CsK2Bi (space group Fm-3m)
functional: DFT-PBEsol
computed min. direct gap: 0.462 eV

SrSnV2O8 (space group P-3m1), -4.5% biaxial strain in the (11-20) plane
functional: DFT-HSE06
computed min. direct gap: 4.988 eV

α-SSn (space group Pnma), under biaxial strain of +1% in the (100) plane
functional: evGW0@r²SCAN
remark: doubtful: the result may owe much to the strain of another method's geometry
computed min. direct gap: 1.796 eV
experimental value: unstrained SSn (orthorhombic, Pnma): smallest direct gap = 1.3 eV (bulk)

scheelite-type BaMoO4 (space group I41/a)
functional: SOGGA11
computed min. direct gap: 4.336 eV
experimental value: optical gap = 4.47 eV (scheelite, powder, ball-milled 30 min at 850 rpm, crystallite size 27 nm, UV-Vis absorption)